Simulation summary

Rb3VTe3Se in R3m | HSE | calculated lowest direct bandgap: 1.50 eV | calculated fundamental gap including spin–orbit effects: 1.39 eV | calculated Eg^dir (with SOC): 1.39 eV
SrMn2CrF8 in Cmmm | r2SCAN+U | TCW: -18 K
Cu2InSn in Pmm2, recoil-free γ-ray resonance absorption by tin-119 | r²SCAN | site-averaged isomer shift δIS (CaSnO3 or SnO2 reference): 2.20 mm/s
PdPt2Cu in P4/mmm | r²SCAN | absolute value of the nuclear quadrupole coupling constant of copper: 3.59 MHz | highest Cu NQR frequency: 1.80 MHz